HSE06 on r2SCAN geometries predicts that a Ga atom (bonded to 4 O; 2.81 Å from the defect) at interstitial H (charge +1; as a hydroxyl; nearest metals Zn at 2.3 Å, Zn at 2.4 Å, Ga at 2.5 Å, Ga at 2.8 Å and In at 3.2 Å) in non-crystalline InGaZnO4 formed by cooling at 270 kelvin per picosecond (remark: such values missed their lab check; a learned potential made the glass; the sign means little, as η is near 1) has a quadrupole coupling C_Q of ⁷¹Ga of -12.3 MHz.